DFT results

Crystal, Space group, System, Functional, Longest distance from O to its first shell of neighbours [Å], Strain normal to the (001) plane [%]
ordered Hf₀.₂₅Ti₀.₇₅O₂, P2, +1% biaxial strain in the (001) plane, DFT-r2SCAN, 2.169, -0.841